Calculated properties

TiSi2 (Fddd), added Mo atom, having taken the site of one Ti, which it pushed off by r2SCAN → QTAIM atomic charge q(Mo) 0.10 e, magnetic moment on the Mo atom 0 μ_B, Ω_rel 21.2 Å^3, minimum Mo-Si distance 2.50 angstrom, minimum Mo-Ti distance 2.52 angstrom
molybdenum interstitial in amorphous GeSe, charge +3, mean over cells' lowest sites by r2SCAN (remark: a learned potential made the glass) → Bader effective charge of Mo, positive for electron loss 1.04 e, total magnetic moment 2 μ_B
B₂Ta (#191), Mo diffusion via vacancies, on Ta's site, paired with a vacancy of Ta by r2SCAN → net Bader charge of the Mo atom in the transition state 0.72 e, transition-state molybdenum magnetic moment 0 μ_B, V_rel (saddle point) 3.2 Å^3, d_min(Mo-B) at the TS 2.22 angstrom, d_min(Mo-Ta) at the TS 2.56 angstrom
an extra Mo atom in amorphous ZrSiO4, charge +1, mean over cells' lowest sites by r2SCAN (remark: a learned potential made the glass) → Bader effective charge of Mo, positive for electron loss 1.16 e, total magnetic moment 3 μ_B
(2×1)-reconstructed Ge(100) surface with one Ge–OH and one Ge–H per dimer, all Ge–OH on the same side of the row, Mo atom (bonded to 2 O and 2 Cl, and to O of the surface) of intact adsorbed MoO2Cl2, coverage 0.78 per nm² by r²SCAN on r²SCAN+rVV10 geometries (remark: less sure, as electrons probably drifted into a level that the hole pulls down) → q_Bader(Mo) with the core hole (hole charge included) 2.13 e, adsorbate Bader electron gain in the core-hole state (overstates charge transfer) 0.71
AuAl2 (Fm-3m), Mo on Au's site by r2SCAN → QTAIM atomic charge q(Mo) -3.75 e, magnetic moment on the Mo atom 0.4 μ_B, Ω_rel 5.7 Å^3, minimum Mo-Al distance 2.58 angstrom
an extra Mo atom in amorphous Al3O3N, charge +3, mean over cells' lowest sites by r2SCAN (remark: a learned potential made the glass) → Bader effective charge of Mo, positive for electron loss 1.75 e, total magnetic moment 3 μ_B
uncovered (100) face of copper, Mo atom (bonded to 6 C) of intact adsorbed Mo(CO)6, coverage 0.99 per nm² by r²SCAN on r²SCAN+rVV10 geometries (remark: at best metastable, as a reacted form is lower) → ground-state q_Bader(Mo) 1.33 e, q_Bader(Mo) with the core hole (hole charge included) 1.00 e, adsorbate Bader electron gain in the core-hole state (overstates charge transfer) 0.94
amorphous InGaZnO₄ with a surface OH density of 6.9 nm⁻², Mo atom (in a molecule with no bond to the surface; bonded to 6 C) of intact adsorbed Mo(CO)6, coverage 0.86 per nm² by r²SCAN on r²SCAN+rVV10 geometries (remark: one small patch, and a learned potential made the glass; the surface is metastable, as it has a lower form) → ground-state q_Bader(Mo) 1.40 e, q_Bader(Mo) with the core hole (hole charge included) 1.12 e, adsorbate Bader electron gain in the core-hole state (overstates charge transfer) 0.05